Simulation summary

formula	symmetry	system	functional	remark	result
monoclinic HfO2	P21/c	Li on Hf's site, charge -3, no free-carrier scattering, 1e20 defects/cm³, averaged over directions	r2SCAN + T-matrix and Boltzmann transport	this method missed its lab check on dopants that give free carriers; the defect's scattering is probably a little low; the host's anharmonic force constants fit less well than usual; rough, as an atom is too loosely held to be harmonic	300 K lattice thermal conductivity with phonon MFPs boundary-limited to 20 nm 4.32 W m⁻¹ K⁻¹; 300 K lattice thermal conductivity with phonon MFPs boundary-limited to 100 nm 6.13 W m⁻¹ K⁻¹; 300 K lattice thermal conductivity with phonon MFPs boundary-limited to 1000 nm 8.24 W m⁻¹ K⁻¹
diamond cubic Si	No. 227	Be_Si, q = -2, without phonon-carrier scattering	r2SCAN + T-matrix and Boltzmann transport	this method missed its lab check on dopants that give free carriers	phonon thermal conductivity at 300 K and a defect density of 1 × 10¹⁷ cm⁻³ 165 W m⁻¹ K⁻¹; phonon thermal conductivity at 300 K and a defect density of 1 × 10¹⁸ cm⁻³ 164 W m⁻¹ K⁻¹; κ_lat(300 K) at a defect concentration of 1×10¹⁹ cm⁻³ 161 W m⁻¹ K⁻¹; lattice heat conductivity for 1 × 10²⁰ defects per cubic centimetre at 300 K 134 W m⁻¹ K⁻¹; κ_L at 300 K with 1 × 10²¹ defects/cm³ 68.8 W m⁻¹ K⁻¹
zinc-blende InAs	-	Ta_In, q = +2, n_def = 1 × 10²⁰ cm⁻³, no scattering by free carriers	PBEsol (partly with r2SCAN force constants) + T-matrix and Boltzmann transport	the same calculation in r2SCAN missed its lab check on dopants that give free carriers; the defect's scattering is probably a little low; the change in the bonds probably reaches beyond the atoms calculated; from a small supercell, whose images affect the defect strongly; the host's gap nearly or wholly closes in this functional	300 K lattice thermal conductivity with phonon MFPs boundary-limited to 20 nm 2.29 W m⁻¹ K⁻¹; 300 K lattice thermal conductivity with phonon MFPs boundary-limited to 100 nm 4.15 W m⁻¹ K⁻¹; 300 K lattice thermal conductivity with phonon MFPs boundary-limited to 1000 nm 7.20 W m⁻¹ K⁻¹
ZnInGaO4	R3m	Be on Zn's site, ordered model, neutral, averaged over directions	PBEsol (partly with r2SCAN force constants) + T-matrix and Boltzmann transport	the same calculation in r2SCAN missed its lab check; the real, disordered material conducts heat much less well	phonon thermal conductivity at 300 K and a defect density of 1 × 10¹⁷ cm⁻³ 23.2 W m⁻¹ K⁻¹; phonon thermal conductivity at 300 K and a defect density of 1 × 10¹⁸ cm⁻³ 23.2 W m⁻¹ K⁻¹; κ_lat(300 K) at a defect concentration of 1×10¹⁹ cm⁻³ 22.9 W m⁻¹ K⁻¹; lattice heat conductivity for 1 × 10²⁰ defects per cubic centimetre at 300 K 21.0 W m⁻¹ K⁻¹; κ_L at 300 K with 1 × 10²¹ defects/cm³ 14.4 W m⁻¹ K⁻¹
4H-SiC	P63mc	interstitial O, 4H polytype, charge -2, no free-carrier scattering, 1e20 defects/cm³, averaged over directions	r2SCAN + T-matrix and Boltzmann transport	this method missed its lab check on dopants that give free carriers; the defect's scattering is probably a little low	300 K lattice thermal conductivity with phonon MFPs boundary-limited to 20 nm 26.2 W m⁻¹ K⁻¹; 300 K lattice thermal conductivity with phonon MFPs boundary-limited to 100 nm 61.3 W m⁻¹ K⁻¹; 300 K lattice thermal conductivity with phonon MFPs boundary-limited to 1000 nm 132 W m⁻¹ K⁻¹
zinc-blende GeSi	-	Y_Si, ordered model, q = +1, Y relaxed off-site, without phonon–carrier scattering	HSE06 (partly with r2SCAN force constants) + T-matrix and Boltzmann transport	the same calculation in r2SCAN missed its lab check on dopants that give free carriers; rough, as its electronic state depends on the k-points; the real, disordered material conducts heat much less well	phonon thermal conductivity at 300 K and a defect density of 1 × 10¹⁷ cm⁻³ 131 W m⁻¹ K⁻¹; phonon thermal conductivity at 300 K and a defect density of 1 × 10¹⁸ cm⁻³ 119 W m⁻¹ K⁻¹; κ_lat(300 K) at a defect concentration of 1×10¹⁹ cm⁻³ 75.8 W m⁻¹ K⁻¹; lattice heat conductivity for 1 × 10²⁰ defects per cubic centimetre at 300 K 29.7 W m⁻¹ K⁻¹
α-Ga2O3	R-3c	interstitial Fe, charge +2, 4 unpaired electrons, no free-carrier scattering, 1e20 defects/cm³, averaged over directions	r2SCAN + T-matrix and Boltzmann transport	this method missed its lab check on dopants that give free carriers; the defect's scattering is probably a little low; leaves out scattering by the defect's spin or reorientation	300 K lattice thermal conductivity with phonon MFPs boundary-limited to 20 nm 4.92 W m⁻¹ K⁻¹; 300 K lattice thermal conductivity with phonon MFPs boundary-limited to 100 nm 7.07 W m⁻¹ K⁻¹; 300 K lattice thermal conductivity with phonon MFPs boundary-limited to 1000 nm 10.2 W m⁻¹ K⁻¹
MgO	Fm-3m	Cl on O's site, charge +1, no free-carrier scattering	PBEsol (partly with r2SCAN force constants) + T-matrix and Boltzmann transport	the same calculation in r2SCAN missed its lab check on dopants that give free carriers; the defect's scattering is probably a little low	phonon thermal conductivity at 300 K and a defect density of 1 × 10¹⁷ cm⁻³ 54.2 W m⁻¹ K⁻¹; phonon thermal conductivity at 300 K and a defect density of 1 × 10¹⁸ cm⁻³ 54.0 W m⁻¹ K⁻¹; κ_lat(300 K) at a defect concentration of 1×10¹⁹ cm⁻³ 52.4 W m⁻¹ K⁻¹; lattice heat conductivity for 1 × 10²⁰ defects per cubic centimetre at 300 K 43.1 W m⁻¹ K⁻¹; κ_L at 300 K with 1 × 10²¹ defects/cm³ 25.0 W m⁻¹ K⁻¹
wurtzite BeO	No. 186	Cl_O, +1 charge state, 1 × 10²⁰ defects per cm³, excluding scattering by free carriers, isotropic average	HSE06 (partly with r2SCAN force constants) + T-matrix and Boltzmann transport	the same calculation in r2SCAN missed its lab check on dopants that give free carriers; the defect's scattering is probably a little low	lattice thermal conductivity at 300 K with defect scattering from force-constant changes only 257 W m⁻¹ K⁻¹
cubic diamond (C)	-	B_i, q = -1, n_def = 1 × 10²⁰ cm⁻³, no scattering by free carriers	PBEsol (partly with r2SCAN force constants) + T-matrix and Boltzmann transport	the same calculation in r2SCAN missed its lab check on dopants that give free carriers; from a small supercell, whose images affect the defect strongly	300 K lattice thermal conductivity with phonon MFPs boundary-limited to 20 nm 63.8 W m⁻¹ K⁻¹; 300 K lattice thermal conductivity with phonon MFPs boundary-limited to 100 nm 172 W m⁻¹ K⁻¹; 300 K lattice thermal conductivity with phonon MFPs boundary-limited to 1000 nm 366 W m⁻¹ K⁻¹
zincite (ZnO)	-	H_O, +1 charge state, 1 × 10²⁰ defects per cm³, excluding scattering by free carriers, isotropic average	HSE06 (partly with r2SCAN force constants) + T-matrix and Boltzmann transport	the same calculation in r2SCAN missed its lab check on dopants that give free carriers; the defect's scattering is probably a little low; rough, as an atom is too loosely held to be harmonic	300 K lattice thermal conductivity with phonon MFPs boundary-limited to 20 nm 9.05 W m⁻¹ K⁻¹; 300 K lattice thermal conductivity with phonon MFPs boundary-limited to 100 nm 15.3 W m⁻¹ K⁻¹; 300 K lattice thermal conductivity with phonon MFPs boundary-limited to 1000 nm 22.0 W m⁻¹ K⁻¹
alpha-Al2O3	No. 167	Sr_Al, off-centre Sr configuration, q = -1, n_def = 1 × 10^20 cm^-3, phonon–electron scattering omitted, directional avg.	r2SCAN + T-matrix and Boltzmann transport	this method missed its lab check on dopants that give free carriers	LTC at 300 K with the defect modelled solely by its mass difference ΔM 32.4 W m⁻¹ K⁻¹
zinc-blende InP	No. 216	F_P, neutral charge state, relaxed off-site F, interstitial-vacancy-like configuration	r2SCAN + T-matrix and Boltzmann transport	this method missed its lab check; rough, as an atom is too loosely held to be harmonic	phonon thermal conductivity at 300 K and a defect density of 1 × 10¹⁷ cm⁻³ 63.0 W m⁻¹ K⁻¹; phonon thermal conductivity at 300 K and a defect density of 1 × 10¹⁸ cm⁻³ 55.3 W m⁻¹ K⁻¹; κ_lat(300 K) at a defect concentration of 1×10¹⁹ cm⁻³ 34.4 W m⁻¹ K⁻¹; lattice heat conductivity for 1 × 10²⁰ defects per cubic centimetre at 300 K 14.9 W m⁻¹ K⁻¹
zinc-blende AlAs	-	Ru_Al, q = +1, n_def = 1 × 10²⁰ cm⁻³, no scattering by free carriers	PBEsol (partly with r2SCAN force constants) + T-matrix and Boltzmann transport	the same calculation in r2SCAN missed its lab check on dopants that give free carriers	LTC at 300 K with the defect modelled solely by its mass difference ΔM 39.2 W m⁻¹ K⁻¹
BN	F-43m	C on B's site, charge +1, no free-carrier scattering	PBEsol (partly with r2SCAN force constants) + T-matrix and Boltzmann transport	the same calculation in r2SCAN missed its lab check on dopants that give free carriers; the defect's scattering is probably a little low	phonon thermal conductivity at 300 K and a defect density of 1 × 10¹⁷ cm⁻³ 869 W m⁻¹ K⁻¹; phonon thermal conductivity at 300 K and a defect density of 1 × 10¹⁸ cm⁻³ 868 W m⁻¹ K⁻¹; κ_lat(300 K) at a defect concentration of 1×10¹⁹ cm⁻³ 863 W m⁻¹ K⁻¹; lattice heat conductivity for 1 × 10²⁰ defects per cubic centimetre at 300 K 817 W m⁻¹ K⁻¹; κ_L at 300 K with 1 × 10²¹ defects/cm³ 602 W m⁻¹ K⁻¹
beta-Si3N4	No. 176	O_i, isotropic average, with 1e20 neutral defects per cm³	HSE06 (partly with r2SCAN force constants) + T-matrix and Boltzmann transport	the same calculation in r2SCAN missed its lab check; this method makes the pure crystal's conductivity far too high	lattice thermal conductivity κ_L at 300 K with the defect modeled as a massless force-constant perturbation 160 W m⁻¹ K⁻¹
Ge-I	-	Cd_Ge, q = -2, n_def = 1 × 10²⁰ cm⁻³, no scattering by free carriers	PBEsol (partly with r2SCAN force constants) + T-matrix and Boltzmann transport	the same calculation in r2SCAN missed its lab check on dopants that give free carriers; the host's gap nearly or wholly closes in this functional; sensitive to a small gap between the defect's levels	300 K lattice thermal conductivity with phonon MFPs boundary-limited to 20 nm 5.62 W m⁻¹ K⁻¹; 300 K lattice thermal conductivity with phonon MFPs boundary-limited to 100 nm 10.1 W m⁻¹ K⁻¹; 300 K lattice thermal conductivity with phonon MFPs boundary-limited to 1000 nm 16.7 W m⁻¹ K⁻¹
wurtzite GaN	P63mc	interstitial Mg, charge +2, no free-carrier scattering, 1e20 defects/cm³, averaged over directions	PBEsol (partly with r2SCAN force constants) + T-matrix and Boltzmann transport	the same calculation in r2SCAN missed its lab check on dopants that give free carriers; the defect's scattering is probably a little low	300 K lattice thermal conductivity with phonon MFPs boundary-limited to 20 nm 13.7 W m⁻¹ K⁻¹; 300 K lattice thermal conductivity with phonon MFPs boundary-limited to 100 nm 27.6 W m⁻¹ K⁻¹; 300 K lattice thermal conductivity with phonon MFPs boundary-limited to 1000 nm 57.3 W m⁻¹ K⁻¹
wurtzite AlN	P63mc	Br on N's site, charge +2, no free-carrier scattering, averaged over directions	HSE06 (partly with r2SCAN force constants) + T-matrix and Boltzmann transport	the same calculation in r2SCAN missed its lab check on dopants that give free carriers; the defect's scattering is probably a little low	phonon thermal conductivity at 300 K and a defect density of 1 × 10¹⁷ cm⁻³ 338 W m⁻¹ K⁻¹; phonon thermal conductivity at 300 K and a defect density of 1 × 10¹⁸ cm⁻³ 325 W m⁻¹ K⁻¹; κ_lat(300 K) at a defect concentration of 1×10¹⁹ cm⁻³ 258 W m⁻¹ K⁻¹; lattice heat conductivity for 1 × 10²⁰ defects per cubic centimetre at 300 K 125 W m⁻¹ K⁻¹; κ_L at 300 K with 1 × 10²¹ defects/cm³ 41.6 W m⁻¹ K⁻¹
cubic BAs	F-43m	interstitial F, charge -1, no free-carrier scattering	r2SCAN + T-matrix and Boltzmann transport	this method missed its lab check on dopants that give free carriers	phonon thermal conductivity at 300 K and a defect density of 1 × 10¹⁷ cm⁻³ 1440 W m⁻¹ K⁻¹; phonon thermal conductivity at 300 K and a defect density of 1 × 10¹⁸ cm⁻³ 1350 W m⁻¹ K⁻¹; κ_lat(300 K) at a defect concentration of 1×10¹⁹ cm⁻³ 873 W m⁻¹ K⁻¹; lattice heat conductivity for 1 × 10²⁰ defects per cubic centimetre at 300 K 286 W m⁻¹ K⁻¹; κ_L at 300 K with 1 × 10²¹ defects/cm³ 92.3 W m⁻¹ K⁻¹
zinc-blende GaAs	-	Ca_Ga, q = -1, n_def = 1 × 10²⁰ cm⁻³, no scattering by free carriers	r2SCAN + T-matrix and Boltzmann transport	this method missed its lab check on dopants that give free carriers; the defect's scattering is probably a little low	lattice thermal conductivity at 300 K with defect scattering from force-constant changes only 20.2 W m⁻¹ K⁻¹
rutile SnO2	No. 136	Li_Sn, -3 charge state, 1 × 10²⁰ defects per cm³, excluding scattering by free carriers, isotropic average	PBEsol (partly with r2SCAN force constants) + T-matrix and Boltzmann transport	the same calculation in r2SCAN missed its lab check on dopants that give free carriers; the defect's scattering is probably a little low	lattice thermal conductivity at 300 K with defect scattering from force-constant changes only 22.2 W m⁻¹ K⁻¹
cubic In2O3	-	Ta_In, In site with C2 symmetry, charge state +2, free-carrier scattering neglected, defect concentration 1 × 10²⁰ cm⁻³	PBEsol (partly with r2SCAN force constants) + T-matrix and Boltzmann transport	the same calculation in r2SCAN missed its lab check on dopants that give free carriers	LTC at 300 K with the defect modelled solely by its mass difference ΔM 12.2 W m⁻¹ K⁻¹